Calculated properties

According to PBE0-D3(BJ)/SMD//B3LYP-D4, the aqueous cleavage of the Si-H bond of Si(SiH3)(PH2)(OH)-H (a cluster model of silicon with phosphorus) by HF (3 extra explicit H2O, [etchant] = 1 M, associative pathway) (remark: this method missed its lab check; in ωB97M-V/SMD it lies below a neighboring minimum, so is no barrier from that side) has a free energy of activation from the separated reactants to the first transition state at 25 °C (Si–F bond formation with 2 hydrogen transfers) of 53.1 kJ mol⁻¹.
At the PBE0-D3(BJ)/SMD//B3LYP-D4 level, hydrolytic Si–O scission aided by H3PO4(aq) in the Si(CH3)2(OH)-OSi(OH)3 cluster representing a low-k SiCOH dielectric (3 extra explicit H2O, [etchant] = 1 M, associative pathway) (remark: this method missed its lab check; in ωB97M-V/SMD it lies below a neighboring minimum, so is no barrier from that side) shows a Gibbs free energy of the first transition state (Si-O bond formation and H transfer) relative to the separated reactants at 25 °C of 94.8 kJ mol⁻¹ and a relative Gibbs energy of TS2 (Si-O cleavage and H transfer, 25 °C, separated reactants = 0) of 103.4 kJ mol⁻¹.
According to PBE0-D3(BJ)/SMD//B3LYP-D4, Si-H bond oxidation by H2O2 in water (SiGe cluster model Si(GeH3)2(OH)-H) (3 more waters included explicitly, 1 mol dm⁻³ etchant, oxidation proceeds stepwise) (remark: this method missed its lab check; in ωB97M-V/SMD it lies below a neighboring minimum, so is no barrier from that side) has a Gibbs free energy of the first transition state (Si-O bond formation and H transfer) relative to the separated reactants at 25 °C of 79.5 kJ mol⁻¹.
According to ωB97M-V/SMD//B3LYP-D4, the reaction in which water breaks the Si-H bond of aqueous SiF3-H (extra explicit H2O: 3, medium: pure water, mechanism: associative) (remark: this method missed its lab check; no saddle was found, so a constrained structure stands in for it; in ωB97M-V/SMD it lies below a neighboring minimum, so is no barrier from that side) has a first transition-state free energy referenced to the reactants at infinite separation (silicon–oxygen bond formation, 25 °C) of 23.3 kJ mol⁻¹.
At the LC-ωPBE-D3(BJ)/SMD//B3LYP-D4 level, SiH(SiH3)2-Br + HF2⁻ (Si-Br cleavage in water, cluster model of halogen-etched Si) (3 extra explicit H2O, [etchant] = 1 M, associative pathway) (remark: this method missed its lab check; in ωB97M-V/SMD it lies below a neighboring minimum, so is no barrier from that side) shows a Gibbs free energy of the first transition state (Si-F bond formation and H transfer) relative to the separated reactants at 25 °C of 24.3 kJ mol⁻¹.
At the ωB97M-V/C-PCM//B3LYP-D4 level, Si–Cl bond cleavage in SiH3-Cl by F⁻ in aqueous solution (3 extra explicit H2O, [etchant] = 1 M, associative pathway) (remark: this method missed its lab check; no saddle was found, so a constrained structure stands in for it; in ωB97M-V/SMD it lies below a neighboring minimum, so is no barrier from that side) shows a first transition-state free energy referenced to the reactants at infinite separation (silicon–fluorine bond formation, 25 °C) of 31.6 kJ mol⁻¹.
According to PBE0-D3(BJ)/SMD//B3LYP-D4, SiH(SiH3)2-Cl + HF2⁻ (Si-Cl cleavage in water, cluster model of halogen-etched Si) (3 extra explicit H2O, [etchant] = 1 M, associative pathway) (remark: this method missed its lab check; no saddle was found, so a constrained structure stands in for it) has a Gibbs free energy of the first transition state (Si-F bond formation and H transfer) relative to the separated reactants at 25 °C of 32.2 kJ mol⁻¹ and a Gibbs free energy of TS2 (Si–Cl bond cleavage) relative to the separated reactants at 25 °C of 40.8 kJ mol⁻¹.
At the LC-ωPBE-D3(BJ)/SMD//B3LYP-D4 level, Si-H bond cleavage in Si(OSiH3)3-H (cluster model of Si native oxide) by aqueous NH2O⁻ (3 extra explicit H2O, [etchant] = 1 M, associative pathway) (remark: this method missed its lab check; in ωB97M-V/SMD it lies below a neighboring minimum, so is no barrier from that side) shows a first transition-state free energy referenced to the reactants at infinite separation (silicon–oxygen bond formation, 25 °C) of 33.0 kJ mol⁻¹.
According to ωB97M-V/C-PCM//B3LYP-D4, the rupture of the Si–N linkage upon HF2⁻ attack on SiF3–NH2 (a molecular model of silicon nitride) in aqueous media (3 extra explicit H2O, [etchant] = 1 M, associative pathway) (remark: this method missed its lab check; no saddle was found, so a constrained structure stands in for it) has a first transition-state free energy referenced to the reactants at infinite separation (silicon–fluorine bond formation, 25 °C) of 35.6 kJ mol⁻¹.
According to LC-ωPBE-D3(BJ)/SMD//B3LYP-D4, the reaction of aqueous HF with GeH(SiH3)F-H (a cluster model of SiGe) that breaks the Ge-H bond (3 extra explicit H2O, [etchant] = 1 M, associative pathway) (remark: this method missed its lab check; in ωB97M-V/SMD it lies below a neighboring minimum, so is no barrier from that side) has a free energy of activation from the separated reactants to the first transition state at 25 °C (Ge–F bond formation with 2 hydrogen transfers) of 36.7 kJ mol⁻¹.
At the ωB97M-V/SMD//B3LYP-D4 level, the aqueous cleavage of the Si-Ge bond of SiH2(GeH3)-GeH3 (a cluster model of SiGe) by HF (3 further explicit waters, etchant at 1 mol/L, associative path) (remark: this method missed its lab check; in ωB97M-V/SMD it lies below a neighboring minimum, so is no barrier from that side) shows a free energy of activation from the separated reactants to the first transition state at 25 °C (Si–F bond formation with 2 hydrogen transfers) of 72.9 kJ mol⁻¹ and a free energy of the third activated complex (H transfer) relative to the sum of the individual reactant free energies at 25 °C of 82.5 kJ mol⁻¹.
According to PBE0-D3(BJ)/SMD//B3LYP-D4, the aqueous oxidation of the Si-Si bond of Si(OSiH3)(SiH3)2-SiH3 (a cluster model of silicon under its native oxide) by peracetic acid (3 further explicit waters, etchant at 1 mol/L, multistep oxidation) (remark: this method missed its lab check; in ωB97M-V/SMD it lies below a neighboring minimum, so is no barrier from that side) has a free energy of activation from the separated reactants to the first transition state at 25 °C (Si–O bond formation with 2 hydrogen transfers) of 71.1 kJ mol⁻¹.